Calculated properties

* BaZn2Sn2 (space group P4/nmm), (100) surface, 4.7 Å film: GGA-PBEsol surface energy 0.71 J/m2
* Co3 Si2 (space group P-6m2, hexagonal), (11-20) slab, 5.6-Å-thick slab: r2SCAN+rVV10 (remark: doubtful: it includes the strain energy of another functional's geometry) surface energy 2.24 J/m2
* Si2 Ti1 V1 (space group Immm, orthorhombic), (100) slab, 6.8-Å-thick slab: GGA-PBEsol surface energy 2.04 J/m2
* Mn2CoNi (space group P4/mmm), (110) surface, 6.1 Å film: GGA-PBEsol surface energy 2.45 J/m2
* As2 Ga3 Sb1 (space group P3m1, trigonal), (11-20) slab, 8.4-Å-thick slab: AM05 (remark: doubtful: it includes the strain energy of another functional's geometry) surface energy 0.52 J/m2
* BaNi2AsP (space group I4mm), (100) surface, 4.0 Å film: SevenNet-l3i5 (machine-learned potential) surface energy 0.65 J/m2
* Al3 As1 N2 (space group Imm2, orthorhombic), (100) slab, 6.6-Å-thick slab: MACE-MPA-0 (machine-learned potential) surface energy 1.04 J/m2
* S2 Sc1 Tl1 (space group P63/mmc, hexagonal), (11-20) slab, 3.8-Å-thick slab: GGA-PBE surface energy 0.32 J/m2
* L12 MnPt3 (space group Pm-3m, cubic), (111) slab, 6.7-Å-thick slab: revPBE (remark: doubtful: it includes the strain energy of another functional's geometry) surface energy 1.42 J/m2
* ZnTe (space group F-43m), (110) surface, 8.7 Å film: GGA-PBEsol (remark: doubtful: it includes the strain energy of another functional's geometry) surface energy 0.41 J/m2 [experiment: surface energy = 0.56 J/m² ((110) face, fracture energy, fracture experiments)]
* Hf1 N3 Zr2 (space group I4/mmm, tetragonal), (001) slab, 20.6-Å-thick slab: WC (remark: doubtful: it includes the strain energy of another functional's geometry) surface energy 1.76 J/m2
* Ag1 Mg2 Pt1 (space group P4/mmm, tetragonal), (110) slab, 8.8-Å-thick slab: MACE-MPA-0 (machine-learned potential) surface energy 0.93 J/m2